Simulation summary

GFN1-xTB (tight binding) run on Ti₃SeS₂ in No. 8, -0.8% uniaxial strain parallel to [100] finished: mean density of states in a window of roughly ±0.2 eV centred on EF = 1.980 states/eV per atom